- NbCoTe2 in P3m1: PET-OMat-S+D3(BJ) (machine-learned potential) lowest ω_opt(Γ) (< 0 if imaginary) 96.16 cm^-1
- HfSb2 in I4/mcm: GGA-PBEsol lowest ω_opt(Γ) (< 0 if imaginary) 56.88 cm^-1